At the DFT-PBEsol level, AgCuHgSnS4 (space group I-4, tetragonal) (biaxial ε∥ = +1.5%, (100) plane) shows an energy relative to the unstrained cell of 1.654 meV/atom and a mean in-plane stress, positive in tension of 0.804 GPa.
At the r²SCAN-L level, In2AlN3 (space group I-4m2) (+1.5% biaxial strain in the (001) plane, other dimensions held) shows an energy relative to the unstrained cell of 5.777 meV/atom and a mean in-plane stress, positive in tension of 4.712 GPa.
At the MACE-MPA-0 (machine-learned potential) level, Hf2Mo (space group Cmcm, orthorhombic) (+2% [010] uniaxial strain) shows an energy relative to the unstrained cell of 3.218 meV/atom and a uniaxial stress, positive in tension of 2.646 GPa.
According to MACE-MPA-0 (machine-learned potential), MgZnCuInS4 (space group I-4) (+2.25% shear strain between [001] and [110]) has an energy relative to the unstrained cell of 1.233 meV/atom and a shear stress of 0.804 GPa.
At the DFT-r2SCAN level, In2Ga2PAs3 (space group P3m1, trigonal) (+1.2% [0001] uniaxial strain) shows an energy relative to the unstrained cell of 1.471 meV/atom and a uniaxial stress, positive in tension of 1.571 GPa.
According to DFT-PBEsol, hexagonal-diamond Ge (space group P63/mmc) (+1.5% shear strain between [0001] and [11-20]) has an energy relative to the unstrained cell of 0.592 meV/atom and a shear stress of 0.571 GPa.
According to DFT-PBEsol, ordered Mg0.75Hg0.25S (space group Cmmm, orthorhombic) (under +1.8% shear between [100] and [010]) has an energy relative to the unstrained cell of 0.775 meV/atom and a shear stress of 0.753 GPa.
At the DFT-r2SCAN level, BeLiVO4 (space group I-4) (+1.5% biaxial strain in the (100) plane) shows an energy relative to the unstrained cell of 1.962 meV/atom and a mean in-plane stress, positive in tension of 1.886 GPa.
At the DFT-PBEsol level, Hg2Mg4SeTe5 (space group P3m1, trigonal) (+0.8% [11-20] uniaxial strain) shows an energy relative to the unstrained cell of 0.180 meV/atom and a uniaxial stress, positive in tension of 0.237 GPa.
According to DFT-PBEsol, Cd4SSeTe2 (space group P-42m) (+2.25% shear strain between [001] and [100]) has an energy relative to the unstrained cell of 0.948 meV/atom and a shear stress of 0.449 GPa.
According to CHGNet 0.3.0 (machine-learned potential), CoPdAgIn (space group Pmmm, orthorhombic) (under +1.5% shear between [001] and [010]) (remark: doubtful: it relaxed to a cell whose proportions differ from the given one's by over 8%) has an energy relative to the unstrained cell of 0.555 meV/atom and a shear stress of 0.750 GPa.
At the MACE-MPA-0 (machine-learned potential) level, ScAg3As2O8 (space group C2/m, monoclinic) (+3% [010] uniaxial strain) shows an energy relative to the unstrained cell of 3.406 meV/atom and a uniaxial stress, positive in tension of 2.638 GPa.